formula & space group & case & functional & remark & result \\
\hline
the gas-phase silylation WOF4 + SiHCl3 → WO(SiCl3)F3 + HF & - & - & PW6B95-D3(BJ)//ωB97X-D3(BJ) (ωB97X-V for some structures) & not checked against measurements & activation enthalpy at 298 K relative to the separated reactants on the singlet surface 201.6 kJ/mol \\
4H-SiC & - & (O$_\text{i}$–Mg$_\text{Si}$) defect complex, 4H polytype, charge +1, spin 1/2, on the quasi-cubic site of Si, about C1 symmetry, nucleus: Si with 4 C at 1.86 to 1.90 Å, 1.87 Å from the atom with the most spin & PBEsol on HSE06 geometries & the isotropic part lacks core polarization & isotropic part of the ²⁹Si hyperfine tensor 15.8 MHz; anisotropic part b of the silicon-29 hyperfine interaction (where A∥ = a + 2b) 0.17 MHz \\
cubic Zn$_4$SeS$_3$ & P-43m, no. 215 & F$_\text{Se}$, chemically ordered alloy, elemental reservoirs (Δμ$_i$ = 0 for all species) & r²SCAN with HSE06 band edges & not checked against measurements & defect formation energy with E$_F$ halfway between the VBM and CBM -1.16 eV; most stable charge state with the Fermi level at midgap 1 e \\
wurtzite AlN & P63mc & Sc on Al's site next to Zr on Al's site, charge 0, spin 1/2, about C1 symmetry, nucleus: Al with 4 N at 1.84 to 1.91 Å, 5.35 Å from the atom with the most spin & r²SCAN on HSE06 geometries & - & ²⁷Al nuclear quadrupole coupling constant (NQCC) 2.99 MHz; Voronoi spin population of the atom 0.005 electrons \\